Computed values

Formula & Symmetry & Case & Functional & Remark & Result \\
\hline
α-quartz SiO2 (10-10) slab, vicinal silanol coverage 7.6 nm⁻² & - & etch step (*O)Si(OH)3 + H2O(g) + H2O(g) → *OH + H2O(g) + Si(OH)4(g) (H2O breaking the last Si-O back bond, with a second H2O as the proton's relay; once the site has reacted with 2 H2O), 1.31 nm² cell & r²SCAN+rVV10 & - & HOMO level of the slab before the etch step (E_vac = 0) -8.03 eV; lowest unoccupied level of the slab relative to the vacuum level before reaction -1.66 eV \\
the gas-phase abstraction Ta(N(CH3)2)5 + OH → Ta(CH3NCH2)(N(CH3)2)4 + H2O & - & - & ωB97X-D3(BJ) & - & length of the first reactant's carbon–hydrogen bond undergoing reaction 1.11 Å; Mayer bond order of the reacting C-H bond in the first reactant 0.95; Hirshfeld atomic charge on tantalum in reactant 1 0.73 e; Hirshfeld partial charge on C at the reaction center of the first reactant -0.07 e \\
GaN(0001) with 75% of a monolayer of Cl, counted per top Ga atom & - & one impact of a neutral 25 eV Ar atom, incident along the normal, aimed at a point 0.1 Å from the middle of the widest gap between the top atoms, on a line that passes 0.89 Å from Ga 0.1 Å below the top and 0.96 Å from N 0.7 Å below the top, slab at 0 K & r²SCAN molecular dynamics & not checked against measurements; one trajectory, not a mean & number of substrate bonds left broken 0.00 \\
cluster of 5 Sn atoms on the 2×1-reconstructed Si(100) surface with one H adsorbed on each dimer atom & - & lowest flat-lying form & r²SCAN+rVV10 & the flat form isn't level & shortest intracluster Sn–Sn distance 2.83 Å; shortest adsorbate–H(surface) distance 2.70 Å; net Bader charge of the cluster 0.12 e; cluster-projected net spin moment, Hirshfeld scheme 2.0 μ_B; cluster–substrate binding energy excluding the relaxation of the detached cluster (positive = bound) 0.54 eV \\
CH3C(CH3)NCHCH on Al-terminated Ni2Al3(10-11) & - & - & rev-vdW-DF2 & this method missed its lab check & formation energy (gas-phase references: CH4, NH3, H2) 3.71 eV \\
α-alumina & R-3c, #167 & carbon-vacancy pair (CAl–VAl), charge +3, spin 5/2, about C1 symmetry, nucleus: C with 3 O at 1.28 to 1.29 Å, part of the defect, 6.87 Å from the atom with the most spin & DD-PBE0 on HSE06 geometries & - & A_iso(¹³C) 0.01 MHz; axial component b of the carbon-13 hyperfine tensor (A∥ = a + 2b) 0.21 MHz; Voronoi atomic spin population ρ 0.000 electrons \\
clean (001)-oriented slab of monoclinic HfO2 & - & etch step *HfCl + HCl(g) → *HfCl-Cl + H (on 1 O), where Cl is shared with Hf (HCl splitting its H-Cl bond; once the site has reacted with 1 HCl), 1.06 nm² cell & RPBE//r²SCAN+rVV10 & not checked against measurements; other bonds change too; the surface is metastable, as it has a lower form & relative energy of the most energetically favourable product found for the same dissociation (separated reactants taken as zero, bonding possibly unlike that in the equation) -0.32 eV \\
wurtzite AlN with Be on 8.33% of the cation sites and Si on 8.33% of the cation sites & - & stress-free, one quasi-random Al40Be4Si4N48 cell, lowest unconstrained path found for polarization reversal in 48 formula units & GGA-PBEsol & not checked against measurements & transition-state energy for polarization switching, relative to the initial polar state 77.0 meV per formula unit \\
unmodified rhodium (111) & - & ordered monolayer of the thiol C6H5F9S (R-SH → RS* + ½ H2, R = 1H,1H,2H,2H-perfluorohexyl), 2.3 molecules per nm², 1 per cell & rev-vdW-DF2 & not checked against measurements & ΔE_rxn per molecule (vs uncoated surface + gas, negative if favourable) -2.31 eV; energy change per unit area on reaction of the gas with the uncoated surface (negative if energy is released) -5.3 eV/nm²; work function of the bare surface 5.46 eV \\
gaseous GaCl2(OH) & - & name: dichloro(hydroxo)gallium & binary-encounter-Bethe (BEB) theory on G0W0 levels//ωB97X-D3(BJ) & this method missed its lab check & maximum total ionisation cross section by electron impact 10.8 Å² \\
amorphous oxide with a metal composition of In:Ga:Zn = 4:1:1 & - & Ga atom (bonded to 4 O at 1.79 to 1.89 Å), defect-free, quenched sample 6 & r²SCAN & such values missed their lab check; a learned potential made the glass & quadrupole interaction constant C_Q of the ⁷¹Ga nucleus 21.4 MHz; electric-field-gradient (EFG) asymmetry η 0.75 \\
reaction Mo(N(CH3)2)* + H* → Mo* + HN(CH3)2* on Mo/Si-terminated tetragonal MoSi2(110) & - & - & rev-vdW-DF2 & the saddle is only one stage's, and another may be higher; DFT didn't follow the whole path & molybdenum-nitrogen distance in the activated complex (bond being broken) 2.65 Å; length of the forming N-H bond in the transition state 1.03 Å; modulus of the imaginary harmonic frequency of the transition structure on a rigid slab 121 1/cm; net Bader charge of the adsorbate at the transition state -0.01 e; ZPE(TS) − ZPE(reactant state) 0.17 eV \\
HfZrO4 & Pc & W on Hf's site next to interstitial H, net spin 1 μB at charge 0 and 2 μB at charge -1, in a metastable form at charge -1 & r²SCAN & such energies were too low in their lab check & Franck-Condon photoionization energy for electron release from charge -1 2.32 eV \\
ZrO2 (polar orthorhombic, No. 29) doped with Ga and V on 3.12% and 3.12% of the cation sites respectively & - & stress-free, one quasi-random Zr30GaVO64 cell & LDA & not checked against measurements & VRH bulk modulus 207 GPa; Hill-averaged shear modulus 99 GPa \\
amorphous In-Ga-Zn oxide (In:Ga:Zn = 2:3:1) & - & O atom (bonded to 1 In and 2 Ga; to 2 In and 2 Ga without the defect; 2.54 Å from the defect) at an O vacancy with one H 2.9 Å away (charge -1; as H on metal; the missing O was bonded to 1 In and 2 Ga; the metals nearest to the vacant site are Ga at 1.4 Å, Ga at 1.6 Å, In at 2.2 Å, Ga at 2.8 Å and Ga at 3.5 Å) & LAK on r²SCAN geometries & such values missed their lab check; a learned potential made the glass; metals trap two of the electrons, and in HSE06 such forms are almost never as stable as charge +1 & ¹⁷O QCC (C_Q) 5.04 MHz \\
bare Si(001)-2×1 in a supercell containing four dimers & - & neutral N atom on Si's site, 1.18 nm² cell & r²SCAN+rVV10 & this method missed its lab check; includes a rearrangement of the surface & E_seg, 9th → 1st (outermost) layer (negative if favorable) -2.38 eV; E_seg(9→3), inter-row site, negative = favourable 0.16 eV; ΔE(9→3) under a dimer row, negative when favorable -1.46 eV; segregation energy from the ninth to the fourth atomic layer (between the dimer rows), negative if favourable -0.03 eV; fourth-layer segregation energy under a dimer row, referenced to the ninth layer, negative if favourable -1.62 eV; E_seg, 9th → 6th layer (negative if favorable) 0.00 eV \\
gas-phase dissociative ionization e⁻ + Hf(NMe2)2 → Hf(NMe2) + NMe2⁺ (rearranged) + 2 e⁻ & - & - & PBE0-D3(BJ)//ωB97X-D3(BJ) & not checked against measurements & thermochemical threshold Eth(0 K) 9.70 eV \\
reaction Mo(N(CH3)2)3(NH2)* + H* → Mo(N(CH3)2)2(NH2)* + HN(CH3)2* on Mo/N-terminated β-Mo2N(001) & - & - & harmonic transition-state theory on r²SCAN+rVV10//rev-vdW-DF2 & the same calculation in rev-vdW-DF2 missed its lab check on barriers; may include the slab's own magnetism; the saddle is only one stage's, and another may be higher; DFT didn't follow the whole path & 200 °C forward rate constant per site at unit coverages, log10(k/s⁻¹) -4.8; 300 °C forward rate constant per site at unit coverages, log10(k/s⁻¹) -1.7; 400 °C forward rate constant per site at unit coverages, log10(k/s⁻¹) 0.5; log10 kb (s⁻¹ per site, unit coverages) at 300 °C -1.9 \\
a-Y2O3 & - & one H2 molecule, at one cell's bottleneck, in a ring of 3 Y and 3 O atoms, centred 1.68 Å from the nearest atom of the undisturbed glass, closest contact H to O 1.62 Å, at the transition state & r²SCAN+rVV10 & a learned potential made the glass; bonds of the glass change; for the intact gas, which may also react with the glass; counted from a lower form of the glass; a lower path may be missing & largest harmonic wavenumber of the guest species with the host immobilized 3670 1/cm; 2nd largest harmonic wavenumber of the guest species with the host immobilized 1490 1/cm; 3rd highest harmonic normal-mode frequency of the gas species with the glass network fixed 1230 1/cm; 4th highest harmonic frequency of the guest (host atoms fixed) 790 1/cm; 5th highest harmonic frequency of the guest (host atoms fixed) 670 1/cm \\
the reaction C2H2* → CHC* + H* on Al-terminated D023-ZrAl3(110) & - & - & harmonic transition-state theory on optB88-vdW//rev-vdW-DF2 & the same calculation in rev-vdW-DF2 missed its lab check on barriers & lg(k_fwd/s⁻¹) at 200 °C -1.8; lg(k_fwd/s⁻¹) at 300 °C 0.9; lg(k_fwd/s⁻¹) at 400 °C 2.9; log10 kb (s⁻¹ per site, unit coverages) at 300 °C 6.3; log10 of the probability of reaction per surface impingement from the gas at 300 °C 0.0 \\
amorphous InGaZnO4 & - & Zn atom (with a share of the trapped electrons; neighbours O at 1.92, 1.99 and 2.04 Å; nearest metal Zn at 2.47 Å; 1.81 Å from the defect) at an O vacancy with one H 2.7 Å away (charge -1; as H on metal; the missing O was bonded to 1 In and 2 Zn; the metals nearest to the vacant site are Zn at 1.2 Å, Zn at 1.8 Å, In at 2.3 Å, Ga at 2.9 Å and Ga at 2.9 Å) & HSE06 on r²SCAN geometries & such values missed their lab check; a learned potential made the glass; metals trap two of the electrons, and in HSE06 such forms are almost never as stable as charge +1 & ⁶⁷Zn NQCC (C_Q) -15.1 MHz; electric-field-gradient (EFG) asymmetry η 0.47 \\
unmodified nickel (111) & - & ordered monolayer of the phosphonic acid C6H7O3P (R-PO(OH)2 → RPO3* + H2, R = phenyl), 3.21 molecules per nm², 1 per cell & optB88-vdW on rev-vdW-DF2 geometries & not checked against measurements; noisy by about 0.05 eV & work function of the bare surface 5.38 eV \\
rocksalt magnesium oxide & - & boron-titanium pair (BMg–TiMg), charge -1, spin 1, about Cs symmetry, nucleus: O with 5 Mg at 1.96 to 2.06 Å, 4.79 Å from the atom with the most spin & DD-PBE0 on HSE06 geometries & - & a_iso(¹⁷O) -25.0 MHz; ¹⁷O anisotropic HFCC A_aniso (A∥ = A_iso + 2A_aniso) -3.45 MHz; eQV_zz/h at the ¹⁷O nucleus 1.44 MHz; Voronoi atomic spin population ρ 0.049 electrons \\
a shorted capacitor of polar (Pca21) HfO2 (001) between N-ended ZrN(111) electrodes & - & 8 cation planes thick, rock-salt ZrN strained to fit the film, abrupt single-domain model, polarization counted from cubic fluorite & LDA on r²SCAN+rVV10 geometries & the same calculation in HSE06 missed its lab check; the electrode is strained by up to 6.9%; an electrode reconstructed & depth of the valence-band maximum below the electrode Fermi level (P toward the interface) 0.80 eV \\